First-principles data

## zircon (ZrSiO4), cadmium dopant on a zirconium site
r2SCAN with HSE06 band edges + a polaron self-interaction correction results
remark: a charge may not be stable
ZPL energy for electron capture by the -1 charge state: 5.02 eV
Franck–Condon relaxation energy on electron trapping by the -1 charge state: 1.06 eV
avg. phonon energy (e⁻ capture at q = -1): 74 meV
Huang–Rhys factor S (lower bound, electron capture, q = -1): 14.4
classical electron capture barrier for charge state -1: 3.69 eV
PL FWHM (300 K, electron capture, initial charge -1): 0.70 eV